We ran DFT-PBEsol on Sr3Ru2SnO9 in Cmmm (-1.5% biaxial strain in the (001) plane) and found that its net magnetic moment μ is 0.00 μ_B/atom.

We ran DFT-PBEsol on Cs2NiO2 in I4/mmm (-2.4% biaxial strain in the (001) plane) and found that its net magnetic moment μ is 0.40 μ_B/atom.

When the Ta-Mo-Co-Ni compound TaMoCo4Ni2 in Amm2 (+1.6% biaxial strain in the (010) plane, other dimensions held) is calculated with DFT (LDA), the net magnetic moment μ is 0.08 μ_B/atom.

When titanium vanadium oxide (Ti3VO8) in C222 (-3% uniaxial strain along [100]) is calculated with DFT-PBE, the net magnetic moment μ is 0.08 μ_B/atom.

When iron chromium selenide (FeCr2Se4) in Fd-3m (on the lattice of FeCr2S4) is calculated with DFT-HSE06, the net magnetic moment μ is 0.30 μ_B/atom.

In the lab, BiFeO3 (perovskite) shows a saturation moment per atom of 0.01 μB (in a saturating field, 5 K, weak ferromagnetism of canted antiferromagnet, epitaxial film, SQUID magnetometry). We ran DFT-PBEsol on BiFeO3 (bismuth ferrite) in R3m (at 16 GPa) and found that its net magnetic moment μ is 0.52 μ_B/atom.

When sodium iron nickel oxide (Na3Fe3NiO8) in R-3m is calculated with DFT-PBEsol (remark: doubtful), the net magnetic moment μ is 0.20 μ_B/atom.

When tungsten manganese boride (WMnB8) in P2/m (on the lattice of CrMnB8) is calculated with WC, the net magnetic moment μ is 0.06 μ_B/atom.

We ran DFT-r2SCAN on NiBr2 (nickel bromide) in P-3m1 (started as C2/m) and found that its net magnetic moment μ is 0.67 μ_B/atom.

When L12 Co3Ti (at 16 GPa) is calculated with DFT-r2SCAN (remark: doubtful), the net magnetic moment μ is 0.70 μ_B/atom.

We ran HSE06@PBE on barium lanthanum ruthenium oxide (Ba2LaRuO6) in P-1 (+2% uniaxial strain along [100]) and found that its net magnetic moment μ is 0.30 μ_B/atom.

We ran DFT-PBEsol on Co3Ge2S2 in R-3m (+1.2% uniaxial strain along [0001]) and found that its net magnetic moment μ is 0.03 μ_B/atom.